Calculated properties

acetylacetone (enol) adsorbed on a free sheet of graphene, non-dissociative adsorption, θ = 0.77 nm⁻²
functional: r²SCAN+rVV10
min. nonbonded d(H···C), H in adsorbate, C in surface: 2.81 Å